Computed values

- kesterite Cu2ZnSnSe4 (I-4), Se 3d core level, reference: 2H-NbSe2, in space group 194: r²SCAN binding energy with respect to the top of the valence band 54.18 eV, shift in binding energy 1.08 eV, initial-state BE shift 0.83 eV, final-state screening contribution to the chemical shift 0.25 eV
- lithium niobate-type MgO₃Ti, titanium 2p core state, reference: titanium, in space group 194: r²SCAN binding energy with respect to the top of the valence band 454.92 eV, shift in binding energy 1.12 eV, initial-state BE shift -0.88 eV, final-state screening contribution to the chemical shift 2.00 eV
- 2H-BaNiO₃, nickel 2p3/2 core state: r2SCAN+U binding energy with respect to the top of the valence band 857.66 eV
- BaZn(BO3)F (P-6), O 1s core level, reference: IrO2, in space group 136: r²SCAN binding energy with respect to the top of the valence band 529.06 eV, shift in binding energy -0.94 eV, initial-state BE shift -3.46 eV, final-state screening contribution to the chemical shift 2.51 eV
- rhombohedral O₆ScY₃ (R3̄), scandium 2p3/2 core state: HSE06 binding energy with respect to the top of the valence band 397.45 eV
- sillenite Bi₁₂O₂₀Ti, titanium 2p core state, reference: titanium, in space group 194: r²SCAN binding energy with respect to the top of the valence band 454.28 eV, shift in binding energy 0.48 eV, initial-state BE shift -1.47 eV, final-state screening contribution to the chemical shift 1.94 eV
- brannerite-type MgO₆V₂, oxygen 1s core state: HSE06 binding energy with respect to the top of the valence band 526.45 eV
- monoclinic Nb₂O₁₅P₄ (P2₁), oxygen 1s core state: HSE06 binding energy with respect to the top of the valence band 527.79 eV
- B3 BeTe, beryllium 1s core state, reference: beryllium, in space group 194: r²SCAN binding energy with respect to the top of the valence band 112.29 eV, shift in binding energy 0.49 eV, initial-state BE shift 0.37 eV, final-state screening contribution to the chemical shift 0.12 eV
- bixbyite O₃Y₂, oxygen 1s core state: HSE06 binding energy with respect to the top of the valence band 525.99 eV
- chalcopyrite AgAlS2 (I-42d), S 2p core level, reference: 2H-TaS2, in space group 194: r²SCAN binding energy with respect to the top of the valence band 161.22 eV, shift in binding energy 0.41 eV, initial-state BE shift -0.49 eV, final-state screening contribution to the chemical shift 0.89 eV
- CaV3O8 (C2/m), Ca 2p core level, reference: calcium, in space group 225: r²SCAN binding energy with respect to the top of the valence band 345.65 eV, shift in binding energy -0.55 eV, initial-state BE shift -3.21 eV, final-state screening contribution to the chemical shift 2.66 eV
- rhombohedral CuF₆Rh (R3̄), fluorine 1s core state: HSE06 binding energy with respect to the top of the valence band 679.99 eV
- wurtz-stannite CdCu₂S₄Si, cadmium 3d core state, reference: cadmium, in space group 194: r²SCAN binding energy with respect to the top of the valence band 405.32 eV, shift in binding energy 0.12 eV, initial-state BE shift -0.88 eV, final-state screening contribution to the chemical shift 1.01 eV
- tetragonal O₆Ta₂V (P4₂/mnm), vanadium 2p3/2 core state: HSE06 binding energy with respect to the top of the valence band 510.97 eV
- CuPt-ordered GaInP₂, indium 3d core state, reference: indium, in space group 139: r²SCAN binding energy with respect to the top of the valence band 443.83 eV, shift in binding energy -0.07 eV, initial-state BE shift -0.68 eV, final-state screening contribution to the chemical shift 0.61 eV
- wurtzite MnSe, manganese 2p core state, reference: ferromagnetic MnP, in space group 62: r²SCAN binding energy with respect to the top of the valence band 639.35 eV, shift in binding energy 0.65 eV, initial-state BE shift -1.39 eV, final-state screening contribution to the chemical shift 2.03 eV
- Ga8BiAs7 (F-43m), Bi 4f core level, reference: bismuth, in space group 166: r²SCAN binding energy with respect to the top of the valence band 156.42 eV, shift in binding energy -0.58 eV, initial-state BE shift -0.81 eV, final-state screening contribution to the chemical shift 0.23 eV
- orthorhombic Sc₂Se₂Te (Immm), tellurium 3d core state, reference: NiTe2, in space group 164: r²SCAN binding energy with respect to the top of the valence band 571.66 eV, shift in binding energy -0.96 eV, initial-state BE shift -1.86 eV, final-state screening contribution to the chemical shift 0.89 eV
- monoclinic AlO₄W (C2/m), oxygen 1s core state: HSE06 binding energy with respect to the top of the valence band 528.48 eV
- tetragonal BaO₃Zr (I4/mcm), zirconium 3d5/2 core state: HSE06 binding energy with respect to the top of the valence band 177.63 eV
- tetragonal Hf₃O₈Ti (I4̄2m), oxygen 1s core state: HSE06 binding energy with respect to the top of the valence band 526.50 eV
- tetragonal FMnSbSr (P4/nmm), manganese 2p core state, reference: ferromagnetic MnP, in space group 62: r²SCAN binding energy with respect to the top of the valence band 639.24 eV, shift in binding energy 0.54 eV, initial-state BE shift -0.49 eV, final-state screening contribution to the chemical shift 1.03 eV
- AlAs, arsenic 3d core state, reference: arsenic, in space group 166: r²SCAN binding energy with respect to the top of the valence band 39.87 eV, shift in binding energy -1.83 eV, initial-state BE shift -2.41 eV, final-state screening contribution to the chemical shift 0.58 eV
- AlSb (F-43m), Al 2p core level, reference: aluminium, in space group 225: r²SCAN binding energy with respect to the top of the valence band 72.84 eV, shift in binding energy 0.14 eV, initial-state BE shift -0.24 eV, final-state screening contribution to the chemical shift 0.38 eV
- tetragonal BaS₂Se (P4̄2₁m), selenium 3d5/2 core state: HSE06 binding energy with respect to the top of the valence band 54.07 eV
- monoclinic Cu2GeS3 (Cc), Ge 3d5/2 core level: HSE06 binding energy with respect to the top of the valence band 30.30 eV
- orthorhombic Se₂Si, selenium 3d5/2 core state: HSE06 binding energy with respect to the top of the valence band 52.95 eV
- O₄SiZn₂ phase II, oxygen 1s core state: HSE06 binding energy with respect to the top of the valence band 527.33 eV
- Ba3V2O8 (R-3m), O 1s core level: HSE06 binding energy with respect to the top of the valence band 526.18 eV
- LiNbO3-type GeO₃Zn, germanium 3d5/2 core state: HSE06 binding energy with respect to the top of the valence band 28.64 eV
- zinc-blende CSi, carbon 1s core state: HSE06 binding energy with respect to the top of the valence band 280.80 eV